DFT results

Q: What does r2SCAN+D4 give for vulcanite CuTe?
A: The shear modulus is 15 GPa and the E is 39 GPa.

Task: estimate the r²SCAN result for AlHfBO5 (space group P-1, triclinic).
Answer: average volume per atom 9.0 Å^3/atom

Q: What does r²SCAN give for a (100) slab of Ti-Fe-Ir-Al compound TiFeIrAl (space group F-43m, cubic) (without spin polarization) (remark: may be polar)?
A: The γ_surf is 3.42 J m⁻².

Task: estimate the r²SCAN result for a (010) slab of SmNiH4 (samarium nickel hydride) (space group Cmcm, orthorhombic) (without spin polarization).
Answer: E_vac − E_F 3.28 eV

Task: estimate the r²SCAN result for PdAlO2 (palladium aluminum oxide) (space group R-3m, rhombohedral).
Answer: energy width ΔE of the transparent range above the lowest plasmon resonance 0.32 eV, width of the photon-energy range with indefinite permittivity 1.04 eV, CIELAB chroma 6, L* 61, red–green coordinate a* 5 and CIE b* -1

Task: estimate the Boltzmann equation in PET-OMat, on a structure that the potential relaxed and DFT didn't result for NiCr2O7 (nickel chromium oxide) (space group P21, monoclinic) (temperature: 300).
Answer: average phonon linewidth as a percentage of frequency at 300 K from a BTE calculation with a machine learning potential (MLP) 5.13 %, coherence fraction κ_C/κ_L at 300 K (MLIP, BTE) 30.95 %, relative contribution of four-phonon processes to the scattering of heat-carrying modes at 300 K, from the Boltzmann transport equation with a machine-learned potential 34.0 % and κ-weighted median phonon MFP (MLIP, BTE, 300 K) 7.5 nm

Q: What does r2SCAN+rVV10 give for CdPb2O (space group I4/mmm)?
A: The net magnetization is 0.00 μB/atom.

Q: What does HSE give for 4H-AlN?
A: The ΔE_f is -1.50 eV/atom.
When AlN (wurtzite, P63mc) is measured, the formation enthalpy is -318.4 kJ/mol (300 K).